{"compound": "BaKSb", "space_group": "F-43m", "method": "HSE", "calculated VBM–CBM gap [eV]": 1.78}